RbHgSb (space group No. 194) was studied in r²SCAN+rVV10, where its interband contribution to ε_2 at 0.5 eV equals 11, its interband contribution to ε_2 at 0.75 eV equals 8.3, its interband contribution to ε_2 at 1 eV equals 8.5, its interband contribution to ε_2 at 1.25 eV equals 6.6, its interband contribution to ε_2 at 1.5 eV equals 5.7 and its interband contribution to ε_2 at 2 eV equals 6.2. CaYRh (space group No. 107) was studied in r²SCAN+rVV10, where its interband contribution to ε_2 at 3 eV equals 7.3 and its interband contribution to ε_2 at 5 eV equals 6.3.